Al2TaNbO8 (space group Cm), biaxially strained by -1.2% in the (010) plane; DFT (PBE); calculated smallest direct gap 3.930 eV